crystal	symmetry	functional	largest linear electro-optic coefficient [pm/V]	maximum n³r [pm/V]	highest n³r normalized by the relative permittivity in the field direction [pm/V]
AlZnAsS	R3m	r²SCAN	2.18	38.5	3.90